DFT results

HSE06 + spin-orbit coupling predicts that the MgS–Zn0.9375Mg0.0625S0.75Te0.25 heterointerface, pseudomorphic on ZnSe(001) has a conduction band step from MgS to Zn0.9375Mg0.0625S0.75Te0.25 of -0.479 eV, a valence band step from Zn0.9375Mg0.0625S0.75Te0.25 to MgS of -1.803 eV, a computed bandgap of MgS of 4.539 eV and a computed bandgap of Zn0.9375Mg0.0625S0.75Te0.25 of 2.258 eV.